DFT results

Ag at the fcc Cu Σ27(115)[1-10] symmetric tilt grain boundary, one segregated atom for every 1.00 nm² of boundary | PBEsol (remark: the same calculation in r2SCAN missed its lab check) | minimum segregation energy over all sites, relative to a substitutional site in bulk Cu (negative if bound) -0.48 eV